First-principles data

Compound, Space group, Method, Permittivity at 633 nm (ε1), Permittivity at 633 nm (ε2)
Ag₂Au₆Ga, Immm, r²SCAN, -14, 12
Ba₂Ni₂Si, R-3m, r2SCAN+rVV10, -0.91, 12
ScHfAu₂, P4/mmm, r²SCAN, -3.1, 8.8
MnCoRhSb, F-43m, r²SCAN, 17, 12
La₂Rh₂Ge, C2/c, r²SCAN, 4.1, 20
Sc₃PtIn₂, Cmmm, r²SCAN, 1.6, 18
V₆MnFe, P4/mmm, r²SCAN, 5.8, 34
Ba₅LaPd₄, C2/m, r²SCAN, -0.54, 11
Pd₃Au₂Sn₂, C2/m, r²SCAN, -7.1, 15
SrPt₂O₄, I4₁/a, r²SCAN, -0.24, 1.0
La₂SnSi₂, P4/mbm, r²SCAN, 0.35, 21
La₅MgCo₂, Immm, r²SCAN, -4.9, 19
Rh₂CuB, Cmcm, r²SCAN, 5.0, 23
TaNb2Pt3, Pmma, r²SCAN, -5.8, 34
SmCr₂Si₂, I4/mmm, r²SCAN, 17, 24
Ni₅Pt₂GaSi₂, P4/mbm, r²SCAN, -4.4, 23
BaCaGe₃, Cmcm, r²SCAN, 7.1, 13
Ti₃Ga₂Al, Cmmm, r²SCAN, 2.1, 17
Ba₂Ir₅B₄, Fmmm, r²SCAN, 6.0, 18
SrPdAs, P63/mmc, r²SCAN, 3.2, 11
Ca2Pt2Si, C2/c, r²SCAN, 0.63, 14
BiPt4Te8, R-3m, r2SCAN+rVV10, -3.5, 21
CaNiAl9, P63/mmc, r²SCAN, -14, 39
CaRh₃Si₂, P6/mmm, r²SCAN, -4.5, 16